{"formula": "Ti4WC5", "sg": "I4/m", "case": "(001) surface", "xc": "DFT-r2SCAN", "specific surface energy [J/m²]": 1.60}